Computed values

SiGe (F-43m), recoiling Ge atom, bonded to 4 Si, 144-atom cell at 0 K, kicked along [-0.08 -1 -0.75], 33° from pointing at a bonded neighbour, on a line that passes 0.6 Å from the Ge atom 3.9 Å ahead by r²SCAN molecular dynamics (remark: not checked against measurements; the atoms were still rearranging at a trajectory's end; the damage lies in a narrow window, as a stronger kick left none; from the kinematics of one head-on collision with a free atom) -> kinematic threshold energy E_th of incident Xe ions for any lasting lattice damage 17.9 eV, knock-on threshold E_th (incident electron energy, any stable defect) 392 keV